crystal & case & functional & remark & result \\
\hline
H-transfer step from adsorbed HCOOH to the Ru(0001) surface, HCOOH* → HCOO* + H* & - & harmonic transition-state theory on RPBE//rev-vdW-DF2 & - & log10 of the forward rate constant in s⁻¹ (200 °C) 10.9; log10 of the forward rate constant in s⁻¹ (300 °C) 11.4; log10 of the forward rate constant in s⁻¹ (400 °C) 11.7; log10 of the backward rate constant in s⁻¹ (300 °C, per site at unit coverages) 3.8; log10 of the reaction probability per collision from the gas (300 °C) -3.8 \\
decomposition of CH$_3$C(O)CHC(CH$_2$)O* to CH$_3$C(O)CHCCH$_2$* and O* on the Sc/Si-terminated (010) surface of ScSi indexed with c < a < b & - & harmonic transition-state theory on optB88-vdW//rev-vdW-DF2 & the same calculation in rev-vdW-DF2 missed its lab check on barriers; the program warned about an electronic state & log10 of the forward rate constant in s⁻¹ (200 °C) -0.3; log10 of the forward rate constant in s⁻¹ (300 °C) 1.9; log10 of the forward rate constant in s⁻¹ (400 °C) 3.6; log10 of the backward rate constant in s⁻¹ (300 °C, per site at unit coverages) -0.4 \\
the reaction HCN* → CN* + H* on Ir(111) & - & harmonic transition-state theory on r²SCAN+rVV10//rev-vdW-DF2 & the same calculation in rev-vdW-DF2 missed its lab check on barriers & log10 of the forward rate constant in s⁻¹ (200 °C) 3.7; log10 of the forward rate constant in s⁻¹ (300 °C) 5.4; log10 of the forward rate constant in s⁻¹ (400 °C) 6.7; log10 of the backward rate constant in s⁻¹ (300 °C, per site at unit coverages) 3.3; log10 of the reaction probability per collision from the gas (300 °C) 0.0 \\
elementary step Hf(NH$_2$)* → Hf(NH)* + H* at the Hf/N-terminated (100) surface of HfN & - & harmonic transition-state theory on RPBE//rev-vdW-DF2 & the program warned about an electronic state; the barrier may be too low, as DFT didn't follow the whole path & log10 of the forward rate constant in s⁻¹ (200 °C) 5.7; log10 of the forward rate constant in s⁻¹ (300 °C) 7.0; log10 of the forward rate constant in s⁻¹ (400 °C) 7.9; log10 of the backward rate constant in s⁻¹ (300 °C, per site at unit coverages) 0.2 \\
H$_2$O(a) → OH(a) + H(a) on the Si-terminated (112) face of the tetragonal polymorph of MoSi$_2$ & - & harmonic transition-state theory on RPBE//rev-vdW-DF2 & - & log10 of the forward rate constant in s⁻¹ (200 °C) 8.3; log10 of the forward rate constant in s⁻¹ (300 °C) 8.9; log10 of the forward rate constant in s⁻¹ (400 °C) 9.3; log10 of the backward rate constant in s⁻¹ (300 °C, per site at unit coverages) -3.7; log10 of the reaction probability per collision from the gas (300 °C) -5.5 \\
the reaction W(C6H6)2* + O* → W(cyclo[CCHCHCHCHCH])(C6H6)* + OH* on W(110) & - & harmonic transition-state theory on RPBE//rev-vdW-DF2 & - & log10 of the forward rate constant in s⁻¹ (200 °C, per site at unit coverages) -1.1; log10 of the forward rate constant in s⁻¹ (300 °C, per site at unit coverages) 1.3; log10 of the forward rate constant in s⁻¹ (400 °C, per site at unit coverages) 2.9; log10 of the backward rate constant in s⁻¹ (300 °C, per site at unit coverages) -19.0 \\
H-transfer step from adsorbed CHNH to the Rh(111) surface, CHNH* → CNH* + H* & - & harmonic transition-state theory on optB88-vdW//rev-vdW-DF2 & the same calculation in rev-vdW-DF2 missed its lab check on barriers & log10 of the forward rate constant in s⁻¹ (200 °C) 6.1; log10 of the forward rate constant in s⁻¹ (300 °C) 7.4; log10 of the forward rate constant in s⁻¹ (400 °C) 8.3; log10 of the backward rate constant in s⁻¹ (300 °C, per site at unit coverages) 4.7 \\
bond scission in adsorbed C$_2$H$_2$ to give 2 CH* on Mo(321) & - & harmonic transition-state theory on rev-vdW-DF2 & this method missed its lab check on barriers & log10 of the forward rate constant in s⁻¹ (200 °C) 0.7; log10 of the forward rate constant in s⁻¹ (300 °C) 3.0; log10 of the forward rate constant in s⁻¹ (400 °C) 4.6; log10 of the backward rate constant in s⁻¹ (300 °C, per site at unit coverages) 2.7; log10 of the reaction probability per collision from the gas (300 °C) 0.0 \\
surface reaction CH$_3$C(CH$_2$)NC(CH$_3$)NC(CH$_2$)CH$_2$* + O* ⟶ CH$_3$C(CH)NC(CH$_3$)NC(CH$_2$)CH$_2$* + OH* on the Cu(111) slab & - & harmonic transition-state theory on rev-vdW-DF2 & this method missed its lab check on barriers & log10 of the forward rate constant in s⁻¹ (200 °C, per site at unit coverages) 6.2; log10 of the forward rate constant in s⁻¹ (300 °C, per site at unit coverages) 7.4; log10 of the forward rate constant in s⁻¹ (400 °C, per site at unit coverages) 8.2; log10 of the backward rate constant in s⁻¹ (300 °C, per site at unit coverages) 5.9 \\
reaction Al(Me-amd)(C2H5)* → Al(C2H5)* + Me-amd* on Al-terminated θ-CuAl2(001) & Me-amd: N,N'-dimethylacetamidinate & harmonic transition-state theory on RPBE//rev-vdW-DF2 & the saddle has no imaginary mode on a rigid slab; DFT didn't follow the whole path & log10 of the forward rate constant in s⁻¹ (200 °C) 3.3; log10 of the forward rate constant in s⁻¹ (300 °C) 5.0; log10 of the forward rate constant in s⁻¹ (400 °C) 6.2; log10 of the backward rate constant in s⁻¹ (300 °C, per site at unit coverages) 1.4 \\
the reaction SiClOCH3* → SiOCH3* + Cl* on Si-terminated NbSi2(10-12) & - & harmonic transition-state theory on RPBE//rev-vdW-DF2 & - & log10 of the forward rate constant in s⁻¹ (200 °C) 9.0; log10 of the forward rate constant in s⁻¹ (300 °C) 9.8; log10 of the forward rate constant in s⁻¹ (400 °C) 10.3; log10 of the backward rate constant in s⁻¹ (300 °C, per site at unit coverages) 2.7 \\
SiBrCl$_2$* → SiBrCl* + Cl* on Si-terminated TiSi(210) (b < c < a) & - & harmonic transition-state theory on rev-vdW-DF2 & this method missed its lab check on barriers & log10 of the forward rate constant in s⁻¹ (200 °C) 11.4; log10 of the forward rate constant in s⁻¹ (300 °C) 11.6; log10 of the forward rate constant in s⁻¹ (400 °C) 11.8; log10 of the backward rate constant in s⁻¹ (300 °C, per site at unit coverages) 9.9 \\